Calculated properties

According to r2SCAN with HSE06 band edges, aluminum at the tin position in SnGeO4 in No. 109 (in the growth that favours it most) (remark: further charges may be stable) has a defect formation energy E^f for a mid-gap Fermi level of 1.09 eV.
According to r2SCAN with HSE06 band edges, Ti on Sr's site in SrTiO3 in R-3c (in the growth that favours it most) (remark: further charges may be stable; By its imaginary polar vibration the perfect crystal would distort at 0 K, and these numbers are for the undistorted form) has a defect formation energy E^f for a mid-gap Fermi level of -1.29 eV.
At the r2SCAN with HSE06 band edges level, O on F's site in YSeF in P21/m (site 2e at 0.55 0.25 0.04, in the growth that favours it most) shows a defect formation energy E^f for a mid-gap Fermi level of 0.04 eV.
According to r2SCAN with HSE06 band edges, sulfur at the fluorine position in Ca5(BO3)3F in No. 8 (in the growth that favours it most) has a defect formation energy E^f for a mid-gap Fermi level of 1.29 eV.
At the r2SCAN with HSE06 band edges level, germanium on the gallium site in ZnGa2GeN4 in No. 121 (in equilibrium with the phases into which the crystal would decompose) (remark: further charges may be stable) shows a defect formation energy E^f for a mid-gap Fermi level of -0.18 eV.
According to r2SCAN with HSE06 band edges, niobium at the tungsten position in orthorhombic WO3 in No. 60 (in the growth that favours it most) has a defect formation energy E^f for a mid-gap Fermi level of 1.23 eV.
At the r2SCAN with HSE06 band edges level, a molybdenum self-interstitial in Y6MoO12 in No. 148 (in the growth that favours it most) (remark: further charges may be stable) shows a defect formation energy E^f for a mid-gap Fermi level of -1.06 eV.
At the r2SCAN with HSE06 band edges level, aluminum at the germanium position in K2NiF4-type Ca2GeO4 (in the growth that favours it most) (remark: further charges may be stable) shows a defect formation energy E^f for a mid-gap Fermi level of -1.10 eV.
At the r2SCAN with HSE06 band edges level, carbon at the nitrogen position in Hf2ON2 in No. 1 (site 1a at 0.5 0.26 0.03, in the growth that favours it most) (remark: further charges may be stable) shows a defect formation energy E^f for a mid-gap Fermi level of 2.46 eV.
According to r2SCAN with HSE06 band edges, interstitial Zr in HfZrO4 in P-1 (in the growth that favours it most) (remark: further charges may be stable) has a defect formation energy E^f for a mid-gap Fermi level of 0.75 eV.
At the r2SCAN+rVV10 with HSE06 band edges level, a mercury self-interstitial in MgHg3Te4 in No. 215 (in the growth that favours it most) (remark: further charges may be stable) shows a defect formation energy E^f for a mid-gap Fermi level of 0.47 eV.
According to r2SCAN with HSE06 band edges, cobalt at the vanadium position in CaBi6V4O20 in No. 2 (site 2i at 0.34 0.38 0.25, in the growth that favours it most) has a defect formation energy E^f for a mid-gap Fermi level of 1.48 eV.
At the r2SCAN with HSE06 band edges level, Al on Si's site in Ca4Al2Si2O11 in C2 (in the growth that favours it most) (remark: further charges may be stable) shows a defect formation energy E^f for a mid-gap Fermi level of -0.87 eV.
At the r2SCAN with HSE06 band edges level, antimony at the germanium position in rutile GeO2 (in the growth that favours it most) (remark: further charges may be stable) shows a defect formation energy E^f for a mid-gap Fermi level of -0.05 eV.
At the r2SCAN with HSE06 band edges level, ruthenium at the niobium position in ferroelectric LiNbO3 (in the growth that favours it most) shows a defect formation energy E^f for a mid-gap Fermi level of 0.62 eV.
According to r2SCAN with HSE06 band edges, K on Ba's site in cubic BaSnO3 in Pm-3m (in the growth that favours it most) (remark: further charges may be stable) has a defect formation energy E^f for a mid-gap Fermi level of 1.03 eV.
According to r2SCAN with HSE06 band edges, aluminum at the germanium position in CdPtGeO5 in No. 15 (in equilibrium with the phases into which the crystal would decompose) has a defect formation energy E^f for a mid-gap Fermi level of 0.21 eV.
According to r2SCAN with HSE06 band edges, europium at the calcium position in Sr2CaO3 in No. 164 (in the growth that favours it most) has a defect formation energy E^f for a mid-gap Fermi level of -0.57 eV.
At the r2SCAN+rVV10 with HSE06 band edges level, gadolinium at the tin position in SnO in No. 31 (in the growth that favours it most) (remark: further charges may be stable) shows a defect formation energy E^f for a mid-gap Fermi level of 2.05 eV.
According to r2SCAN with HSE06 band edges, interstitial Ca in CaSc2O4 in Cmcm (in the growth that favours it most) (remark: further charges may be stable) has a defect formation energy E^f for a mid-gap Fermi level of 0.75 eV.
At the r2SCAN with HSE06 band edges level, Gd on Th's site in ThNF in R-3m (in the growth that favours it most) shows a defect formation energy E^f for a mid-gap Fermi level of 0.23 eV.
At the r2SCAN with HSE06 band edges level, an oxygen vacancy in Hf3O3N2 in No. 8 (site 2a at 0.81 0 0.32, in the growth that favours it most) (remark: further charges may be stable) shows a defect formation energy E^f for a mid-gap Fermi level of 1.50 eV.
According to r2SCAN with HSE06 band edges, Cu on Bi's site in Bi2CuSbO6 in P21/c (in the growth that favours it most) has a defect formation energy E^f for a mid-gap Fermi level of 0.18 eV.
At the r2SCAN with HSE06 band edges level, an oxygen vacancy in MgCdO2 in No. 160 (site 3a at 0 0 0.89, in the growth that favours it most) (remark: further charges may be stable) shows a defect formation energy E^f for a mid-gap Fermi level of 0.11 eV.